r2SCAN gives neutral iron at an interstitial site in SiO$_{2}$ (silica) in P1 (48-atom cell, O-rich) a formation enthalpy of 4.44 eV.